Computed values

When the breaking of the Si-N bond by OH⁻(aq) in SiN_x modeled as the cluster Si(NH2)2F-NHSiH3 (no further explicit waters, etchant at 1 mol/L, associative path) is calculated with ωB97M-V/SMD//B3LYP-D4 (remark: this method missed its lab check; with so few waters the separated reactants lie too high, so the etchant seems too reactive), the E_elec(RC) rel. to isolated reactants is -26.2 kJ/mol, the ΔE‡_el (separated reactants → TS1, Si-O bond formation) is 0.0 kJ/mol, the ΔE_elec of the intermediate (adduct) vs. separated reactants is -91.4 kJ/mol, the electronic energy of TS2 (Si-N bond cleavage and H transfer) relative to the separated reactants is -5.6 kJ/mol and the ΔE_elec of the product complex vs. separated reactants is -90.9 kJ/mol.